Crystal, Case, Theory, Remark, Thermodynamic energy threshold E_thr at 0 K [eV]
the gas-phase dissociative electron attachment e⁻ + AsH2(iPr) → AsH2 + iPr⁻, -, B2GP-PLYP-D3(BJ)//ωB97X-D3(BJ), not checked against measurements, 2.76
the gas-phase dissociative ionization e⁻ + SiMe3(NEt2) → SiMe2(NEt2)⁺ + CH3 + 2 e⁻, -, CCSD(T)//ωB97X-D3(BJ), not checked against measurements, 9.17
gas-phase ion-pair formation e⁻ + SiMeEt → SiMe⁺ + C2H5⁻ + e⁻, -, PBE0-D3(BJ)//ωB97X-D3(BJ), not checked against measurements, 10.35
gas-phase dissociative ionization e⁻ + SiH2(iPr) → SiH2⁺ + iPr + 2 e⁻, -, ωB97M-V//ωB97X-D3(BJ), not checked against measurements, 11.36
gas-phase ion-pair formation e⁻ + Si(NMe2)2(OiPr) → Si(NMe2)2⁺ + OiPr⁻ + e⁻, -, ωB97M-V//ωB97X-D3(BJ), not checked against measurements, 8.68
the gas-phase dissociative ionization e⁻ + SiMe3(OAc) → SiMe3⁺ + OAc + 2 e⁻, -, B2GP-PLYP-D3(BJ)//ωB97X-D3(BJ), not checked against measurements, 11.40
gas-phase ion-pair formation e⁻ + GeCl3(Me-amd) → GeCl3⁻ + Me-amd⁺ (rearranged) + e⁻, "Me-amd: N,N'-dimethylacetamidinato", ωB97M-V//ωB97X-D3(BJ), not checked against measurements, 7.61
"ionizing electron–SnH₃(NH₂) collision in the gas phase that yields the SnH₃ cation, a neutral NH₂ fragment and 2 free electrons", -, B2GP-PLYP-D3(BJ)//ωB97X-D3(BJ), not checked against measurements, 10.67
gas-phase dissociative ionization e⁻ + Si(OH)(OtBu)2 → Si(OH)(OtBu)⁺ + OtBu + 2 e⁻, -, r2SCAN-D4//ωB97X-D3(BJ), not checked against measurements, 11.13
dissociative attachment process e + RhI(CO)₃ → I⁻ + Rh(CO)₃ in the gas phase, -, CCSD(T)//ωB97X-D3(BJ), not checked against measurements, -0.18
dissociative attachment process e + C₂HF → F⁻ + C₂H in the gas phase, parent molecule: fluoroacetylene, ωB97M-V//ωB97X-D3(BJ), not checked against measurements, 2.41
the gas-phase dissociative ionization e⁻ + CHF2CF2CH2F → CHF2CF2 + CH2F⁺ + 2 e⁻, "parent molecule: 1,1,2,2,3-pentafluoropropane", ωB97M-V//ωB97X-D3(BJ), -, 13.01